Calculated properties

H₂O on the θ-CuAl₂(101) surface terminated by Al and Cu was studied in rev-vdW-DF2, where its change in zero-point energy upon adsorption equals 0.06 eV, its net Bader charge of the adsorbate equals -0.15 e, its change in work function due to adsorption of one adsorbate per 1.41 nm² equals -0.26 eV and its upper end of the adsorbate's harmonic vibrational spectrum equals 3524 cm⁻¹. CO₂/Ir(100) was studied in rev-vdW-DF2, where its change in zero-point energy upon adsorption equals -0.01 eV, its net Bader charge of the adsorbate equals -0.83 e, its change in work function due to adsorption of one adsorbate per 1.19 nm² equals 0.17 eV and its upper end of the adsorbate's harmonic vibrational spectrum equals 1336 cm⁻¹.